Simulation summary

amorphous SiO2 with 4.1 OH per nm², etch step (*O)3Si(OH) + HBr(g) → (*O)3SiBr + H2O(g) (HBr replacing OH), at a site where one Si atom starts bonded to O at 1.59, O at 1.61, O at 1.64, O at 1.65 Å, 1.45 nm² cell by HSE06-D3(BJ)//r²SCAN+rVV10 (remark: r2SCAN+rVV10 missed its lab check on barriers; a lower path may exist; one patch of a glass that a learned potential made; one site of one small amorphous model; the surface is metastable, as it has a lower form) → E_a from the adsorbed state 1.40 eV, energy of the transition state relative to the isolated reactants 0.92 eV, reverse activation energy from the adsorbed products 0.61 eV, E_a,overall (largest rise from any state to a later one, incl. desorption) 1.40 eV